Simulation summary

r2SCAN meta-GGA run on filled skutterudite LaRu4P12, neutral Ru antisite on the P site, 34-atom simulation cell finished: mean outward shift of the defect site's first shell of neighbours = 0.033 Å, largest shift of a host atom = 0.170 Å
MACE-MPA-0 (machine-learned potential) run on SnSi5 (space group P3m1) finished: formation energy = 0.10 eV per atom
DFT (PBEsol) run on (111)-oriented fcc cobalt metal surface, 8.0-Å-thick slab finished: magnetic moment = 1.68 μB per atom
DFT (PBE) run on (100)-oriented HfTiGeSi3 surface (space group C2), 6.4-Å-thick slab finished: density of states within about 0.2 eV of the Fermi level = 0.568 states/eV per atom